| compound | space group | system | method | remark | formation energy from the elements [eV/atom] |
|---|---|---|---|---|---|
| tetragonal TiPtNiZn | I-4m2, no. 119 | - | WC | - | -0.65 |
| trigonal YTaN₂ | P3m1, no. 156 | P3m1-ordered, unlike-pair fraction 25% | DFT-PBEsol | - | -1.47 |
| monoclinic Al₅Ga₃N₄As₄ | Cm, no. 8 | - | DFT-HSE06 | - | -0.25 |
| rhombohedral Hf₂NbMn₃ | R-3m, no. 166 | - | vdW-DF-C09 | doubtful: it includes the strain energy of another functional's geometry | -0.15 |
| monoclinic C₂H₇NS | Cc, no. 9 | - | PET-OMat-S (machine-learned potential) | doubtful: it includes the strain energy of another functional's geometry | -0.25 |
| trigonal InB₂N₂Sb | P3m1, no. 156 | - | DFT-HSE06 | doubtful: it includes the strain energy of another functional's geometry | 0.46 |
| Ti3Nb3Pt2 | R32 | - | revTPSS | - | -0.56 |
| tetragonal Sr₂Rh₄CuSb₃ | P-4m2, no. 115 | - | SevenNet-l3i5 (machine-learned potential) | - | -0.59 |